tetragonal Ca4GeSe5 (I4, #79), bands: hse06, direction: fastest, kelvin: 300, field: 100, length: 50 by ensemble Monte Carlo (on r2SCAN's valleys corrected by HSE06) (remark: still rising where the simulation ends) → electron vd,max 0.46 10⁷ cm/s
orthorhombic VInZnO4F2 (Pna21, #33) by r2SCAN meta-GGA → density 4.89 g/cm^3, energy relative to the most stable decomposition products 6 meV per atom, atomization energy per atom 4.79 eV per atom
zinc-blende BeTe by strained cells' levels (r2SCAN, without spin-orbit coupling) → DP constant for holes 2.1 eV
B20 SnRh, (110) face by r2SCAN meta-GGA → work function 4.7 eV